Calculations on arsenopyrite-type FeAsSe with HSE06 yield a formation energy of -0.10 eV per atom. With PBEsol, we obtain for HfZr7Si8 (Cm) a formation energy of -1.01 eV per atom. With MACE-MPA-0 (machine-learned potential), we obtain for Ag2 Au1 In2 Pd2 (#12) a formation energy of -0.23 eV per atom. With optPBE-vdW, we obtain for ordered TiBr2I0.5Cl0.5 (#6) a formation energy of -1.54 eV per atom.